{"compound": "Si", "system": "S–Te defect pair (SSi–TeSi), charge +2, atom: Te with 3 Si at 2.57 Å and 1 S at 3.22 Å, part of the defect", "method": "r2SCAN ΔSCF", "remark": "such values missed their lab check, which had only other elements; one k-point can split like atoms by about 0.3 eV", "ΔEB(Te 3d) relative to Te_Si (q = +2) [eV]": -0.83, "initial-state Te 3d binding-energy shift with respect to the Te_Si defect with charge +2 [eV]": -0.97, "Te 3d XPS shift due to final-state effects (referenced to tellurium substituting for silicon in the +2 charge state) [eV]": 0.14}